Q: What does r2SCAN+rVV10 give for the reaction Si-C + CH3OH → Si-OCH3 + H-C of one molecule with one Si-C bond in hybrid organosilica glass (SiCOH) with CH2 substituted for one in four bridging oxygens (simulation cell Si32C16O48H32) (at one 1.86 Å bond picked as typical, with the attacked Si bonded to 2 O and 2 C, and the leaving C to 2 H and 2 Si at angles of 108°, 110° and 118° to the bond, with the molecule beside it, before it reacts) (remark: the glass is a bond-switching model)?
A: The QTAIM charge of the attacked Si center is 3.04 e, the leaving C Bader charge is -1.45 e, the Bader charge on the O atom of the molecule is -1.18 e and the atoms-in-molecules (AIM) net charge of the transferred hydrogen is 0.62 e.

Task: estimate the r2SCAN+rVV10 result for the reaction Si-O + H2 → Si-H + H-O of one molecule with one Si-O bond in densified glassy SiO2 (at one 1.62 Å bond picked as typical, with the attacked Si bonded to 4 O, and the leaving O to 2 Si at an angle of 137° to the bond, in the product) (remark: the glass is a bond-switching model).
Answer: QTAIM charge of the attacked Si center 3.13 e, leaving O Bader charge -1.45 e, AIM charge on the attacking hydrogen atom from the reactant molecule -0.65 e and atoms-in-molecules (AIM) net charge of the transferred hydrogen 0.64 e

Task: estimate the r2SCAN+rVV10 result for the reaction Si-O + H2 → Si-H + H-O of one molecule with one Si-O bond in B-doped silica glass with B/Si = 4/15 (simulated as Si30B8O72) (at one 1.63 Å bond picked as typical, with the attacked Si bonded to 4 O, and the leaving O to 2 Si at an angle of 126° to the bond, at the transition state) (remark: the glass is a bond-switching model).
Answer: QTAIM charge of the attacked Si center 3.20 e, leaving O Bader charge -1.54 e, AIM charge on the attacking hydrogen atom from the reactant molecule -0.60 e and atoms-in-molecules (AIM) net charge of the transferred hydrogen 0.57 e

Task: estimate the r2SCAN+rVV10 result for the reaction Si-H + HCl → Si-Cl + H2 of one molecule with one Si-H bond in hydrogenated amorphous silicon, with 10% H (modelled as H12Si108) (at one 1.49 Å bond picked as typical, with the attacked Si bonded to 2 H and 2 Si, and the leaving H to 1 Si, with the molecule beside it, before it reacts) (remark: a learned potential made the glass).
Answer: QTAIM charge of the attacked Si center 0.90 e, leaving H Bader charge -0.57 e, Bader charge on the Cl atom of the molecule -0.53 e and atoms-in-molecules (AIM) net charge of the transferred hydrogen 0.33 e